DFT-HSE06 run on MgZn2Se2Te (#156) finished: calculated widest gap near the Fermi level = 1.359 eV, calculated gap between filled and empty levels = 1.359 eV
HISS run on U-Pd-Cu compound UPdCu4 (#216) finished: calculated widest gap near the Fermi level = 0.343 eV, calculated gap between filled and empty levels = 0.343 eV
DFT (LDA) run on indium aluminum selenide InAlSe3 (#9), substitutional titanium impurity at the indium site, 1 in every 6 substituted finished: net spin moment of the cell = 0.979 μB, largest spin moment on one atom = 0.906 μB
DFT-HSE06 run on Li (lithium), slab model of the (0001) surface, thickness ~15 Å, Mg replacing the outermost Li atoms (remark: doubtful) finished: work function = 3.87 eV